DFT results

Task: estimate the r2SCAN meta-GGA result for MgPdPtIn [F-43m] (remark: metallic, and in good metals electrons carry most of the heat).
Answer: Pugh's ratio B/G 4.66, compressional wave velocity 4.00 km s⁻¹, transverse sound velocity 1.64 km s⁻¹, v_m 1.85 km s⁻¹, θ_D 216 K and amorphous limit of the lattice thermal conductivity 0.62 W/mK

Task: estimate the r²SCAN+rVV10 result for AgTe2 [Pnnm].
Answer: shear modulus of elasticity 14.9 GPa, Young's modulus 40.6 GPa, Poisson's ratio (μ) 0.37, calculated density 6.99 g/cm³, bulk modulus 49.5 GPa and universal anisotropy index A^U 0.42

Q: What does r2SCAN meta-GGA give for CaMgIn2 [P4/mmm]?
A: The electric field gradient V_zz at Ca is -0.90 ×10²¹ V/m², the EFG asymmetry (Ca) is 0.00, the size of the Ca NMR quadrupolar coupling C_Q is 0.889 MHz, the highest nuclear quadrupole resonance frequency of calcium is 0.191 MHz, the electric field gradient V_zz at Mg is -0.15 ×10²¹ V/m² and the EFG asymmetry (Mg) is 0.00.

Task: estimate the r2SCAN meta-GGA result for Y4Ru2In5 [P2/m].
Answer: density of states at the Fermi level 0.66 per eV per atom

Task: estimate the r2SCAN meta-GGA result for Zr2MoGa2 [P4/mbm].
Answer: absorption cross section per particle volume (C_abs/V) for a small sphere immersed in water, 400 to 700 nm 11 μm²/μm³ and absorption cross section per particle volume (C_abs/V) for a small sphere immersed in water, 700 to 1350 nm 7.0 μm²/μm³

Task: estimate the r2SCAN meta-GGA result for YNiSn [P-62m].
Answer: N(E_F) including spin-orbit coupling 0.36 per eV per atom

Q: What does r2SCAN meta-GGA give for Y2HfZrP4 [P2/m]?
A: The minimum hafnium–phosphorus bond distance d_min is 2.65 angstrom, the minimum zirconium–phosphorus bond distance d_min is 2.67 angstrom and the minimum yttrium–phosphorus bond distance d_min is 2.78 angstrom.

Q: What does r2SCAN meta-GGA give for MgMn4S8 [F-43m]?
A: The density of states at the Fermi level is 0.31 per eV per atom.